Simulation summary

At the r2SCAN+rVV10 level, WOCl$_4$ adsorbed on the clean Ru(0001) surface (coverage 0.99 per nm², reacted: split into WOCl3 (on Ru) and Cl (on Ru), 1 W-Cl bond opened) (remark: this method missed its lab check) shows an adsorption energy with surface reaction, referenced to the gas-phase molecule (exothermic negative) of -5.12 eV.
At the one-shot HSE06 on r2SCAN+rVV10 orbitals and geometries level, an unsupported 6-cation-layer HfO$_2$ (100) slab cleaved from the monoclinic P21/c phase (2 H$_2$O(ads) per side per cell, cell area 27 Å²) (remark: not checked against measurements; sensitive to the arrangement of H; the k-mesh can miss a band edge) shows an electron affinity from the bulk CBM, averaged over both surfaces of 2.14 eV.
At the LAK level, a V_O in an a-SiO$_2$ stack with W(110) electrodes on both sides and 1.8 excess O/nm² (in amorphous SiO$_2$, 9.8 Å from the outermost electrode layer at interface 2, site with 2 Si nearest neighbours, areal density 8.8×10¹³ cm⁻²) (remark: one site in one model; not checked against measurements) shows an E$_f$ at the electrode's E$_F$ (O$_2$ molecule reference) of 5.32 eV, an O scavenging energy, site to electrode interstitial (negative if favorable) of 6.03 eV and a segregation energy of this site's O to the nearer interface (negative = segregation favored) of 1.27 eV.
At the r2SCAN+rVV10 level, the 180° DW on (11$\bar{2}$0) in wurtzite-type AlN (armchair 180° wall, a-lattice strained biaxially by +5%, ⊥ P$_s$) (remark: this method missed its lab check) shows a wall-normal expansion of 4 pm.